Simulation summary

single copper adatom on W(110) whose surface layer is a quarter Ag by transition-state theory on RPBE with r2SCAN+rVV10's prefactor (remark: not checked against measurements; the added element's arrangement is assumed) => rate per path of hopping in the easiest direction (25 °C) 71 s⁻¹, rate per path of hopping in the easiest direction (100 °C) 9100 s⁻¹, rate per path of hopping in the easiest direction (250 °C) 2.3e+06 s⁻¹, rate per path of hopping in the easiest direction (400 °C) 4.9e+07 s⁻¹
a single Mg adatom on Mo(110) by transition-state theory on r2SCAN+rVV10 (remark: this method missed its lab check on barriers) => rate per path of hopping in the easiest direction (25 °C) 1.4e+09 s⁻¹, rate per path of hopping in the easiest direction (100 °C) 6.3e+09 s⁻¹, rate per path of hopping in the easiest direction (250 °C) 3.6e+10 s⁻¹, rate per path of hopping in the easiest direction (400 °C) 9.5e+10 s⁻¹
single Ru adatom atop a coherently strained Pd monolayer on Ru(0001) by transition-state theory on r2SCAN+rVV10 (remark: not checked against measurements; the added element's arrangement is assumed; only a scale, as the barrier is under 3 kT) => rate per path of hopping in the easiest direction (250 °C) 1.9e+11 s⁻¹, rate per path of hopping in the easiest direction (400 °C) 3.1e+11 s⁻¹
single adsorbed Cu atom on Cu(100) surface-alloyed with Ir to 25% of the top layer by transition-state theory on RPBE with r2SCAN+rVV10's prefactor (remark: not checked against measurements; the adatom is partly embedded, or the surface buckles under it; the added element's arrangement is assumed) => rate per path of hopping in the easiest direction (25 °C) 3.6e+06 s⁻¹, rate per path of hopping in the easiest direction (100 °C) 5.8e+07 s⁻¹, rate per path of hopping in the easiest direction (250 °C) 1.4e+09 s⁻¹, rate per path of hopping in the easiest direction (400 °C) 8.2e+09 s⁻¹
single P adatom on uncoated TiN(100) by transition-state theory on rev-vdW-DF2 with r2SCAN+rVV10's prefactor (remark: the same calculation in r2SCAN+rVV10 missed its lab check on barriers) => rate per path of hopping in the easiest direction (25 °C) 6.9e-11 s⁻¹, rate per path of hopping in the easiest direction (100 °C) 2.7e-06 s⁻¹, rate per path of hopping in the easiest direction (250 °C) 0.47 s⁻¹, rate per path of hopping in the easiest direction (400 °C) 380 s⁻¹
one adsorbed P atom on an Co(0001) substrate by transition-state theory on RPBE (remark: the same calculation in r2SCAN+rVV10 missed its lab check on barriers; only a scale, as the barrier is under 3 kT) => rate per path of hopping in the easiest direction (400 °C) 3.9e+11 s⁻¹
single Mn atom adsorbed on the pristine β-Mo2N(001) surface by transition-state theory on r2SCAN+rVV10 with rev-vdW-DF2's prefactor (remark: this method missed its lab check on barriers; the slab's magnetism may be an artefact) => rate per path of hopping in the easiest direction (25 °C) 83000 s⁻¹, rate per path of hopping in the easiest direction (100 °C) 2.8e+06 s⁻¹, rate per path of hopping in the easiest direction (250 °C) 1.5e+08 s⁻¹, rate per path of hopping in the easiest direction (400 °C) 1.4e+09 s⁻¹
a single Ir adatom on Ta(110) under 1.5% of biaxial tension by transition-state theory on RPBE with r2SCAN+rVV10's prefactor (remark: not checked against measurements) => rate per path of hopping in the easiest direction (25 °C) 0.12 s⁻¹, rate per path of hopping in the easiest direction (100 °C) 49 s⁻¹, rate per path of hopping in the easiest direction (250 °C) 46000 s⁻¹, rate per path of hopping in the easiest direction (400 °C) 2e+06 s⁻¹
single Ir adatom on uncoated AlN(10-10) by transition-state theory on HSE06//r2SCAN+rVV10 with r2SCAN+rVV10's prefactor (remark: the same calculation in r2SCAN+rVV10 missed its lab check on barriers; assumes that the spin changes freely along the path) => rate per path of hopping in the easiest direction (25 °C) 1.4e+08 s⁻¹, rate per path of hopping in the easiest direction (100 °C) 9.9e+08 s⁻¹, rate per path of hopping in the easiest direction (250 °C) 9.5e+09 s⁻¹, rate per path of hopping in the easiest direction (400 °C) 3.3e+10 s⁻¹
single Ir adatom on Ir(110)-(1×2), with missing rows by transition-state theory on r2SCAN+rVV10 (remark: this method missed its lab check on barriers) => rate per path of hopping in the easiest direction (25 °C) 1.1e-10 s⁻¹, rate per path of hopping in the easiest direction (100 °C) 3e-06 s⁻¹, rate per path of hopping in the easiest direction (250 °C) 0.34 s⁻¹, rate per path of hopping in the easiest direction (400 °C) 220 s⁻¹
a single Rh adatom on two layers of pseudomorphic Ru on Rh(111) by transition-state theory on r2SCAN+rVV10 with PBEsol's prefactor (remark: not checked against measurements; the slab's magnetism may be an artefact; the added element's arrangement is assumed) => rate per path of hopping in the easiest direction (25 °C) 17000 s⁻¹, rate per path of hopping in the easiest direction (100 °C) 770000 s⁻¹, rate per path of hopping in the easiest direction (250 °C) 6.1e+07 s⁻¹, rate per path of hopping in the easiest direction (400 °C) 6.9e+08 s⁻¹
single Ti adatom on Ti(0001) with the in-plane lattice compressed by 1.5% in both directions by transition-state theory on PBEsol (remark: not checked against measurements) => rate per path of hopping in the easiest direction (25 °C) 1.8e+10 s⁻¹